crystal, case, theory, remark, energy (enthalpy) relative to AcBbA BcCaB stacking [meV per unit cell], interlayer spacing d (between the facing atomic planes) [Å]
bilayer of α-In2Se3-type In2S3 (fourfold side down) on α-In2Se3-type In2S3 (fourfold side up) in AcBbA AbBcA stacking, "P⊥ = 8 GPa, sites bottom → top, anions uppercase", DFT-LDA, "not checked against measurements; a layer's own planes slip at some shifts, so it may keep its form only by symmetry", 566.97, 3.024